Computed values

Q: What does HSE06 hybrid DFT give for RuNi5 (space group Pmmn, orthorhombic)?
A: The density of states within about 0.4 eV of the Fermi level is 0.220 states/eV per atom, the spin polarisation near the Fermi level is -20.74 % and the largest spin moment on one atom is 1.909 μB.

Q: What does HSE06 hybrid DFT give for a neutral Zn-on-Al antisite (Zn(Al)) (next to 4 Ag, 3 Al and 5 Zn) in Ag3Zn4Al4 (space group P-1, triclinic) (33-atom cell)?
A: The density of states within about 0.4 eV of the Fermi level is 0.265 states/eV per atom.

Task: estimate the LAK result for HfTiN2 (space group P6_3/mmc, hexagonal).
Answer: density of states within about 0.4 eV of the Fermi level 0.100 states/eV per atom

Q: What does mBEEF give for V2Mn3CoSi2 (space group R3m, rhombohedral)?
A: The density of states within about 0.4 eV of the Fermi level is 0.212 states/eV per atom.

Task: estimate the rVV10 result for a neutral H interstitial defect (H(i)) in ZrPtSe2Te2 (space group P-3m1, trigonal) (24-atom cell).
Answer: density of states within about 0.4 eV of the Fermi level 0.260 states/eV per atom

Task: estimate the LAK result for IrCuO4 (space group I4_1md, tetragonal).
Answer: density of states within about 0.4 eV of the Fermi level 0.543 states/eV per atom

Task: estimate the r2SCAN meta-GGA result for BaBi3 (space group Pm-3m, cubic) (remark: doubtful).
Answer: density of states within about 0.4 eV of the Fermi level 0.542 states/eV per atom

Task: estimate the r2SCAN+SOC result for a Ge dopant on an Al site (Ge(Al)) in Sr2CaPt7Al2 (space group C2/m, monoclinic) (1 in 6).
Answer: density of states within about 0.4 eV of the Fermi level 0.375 states/eV per atom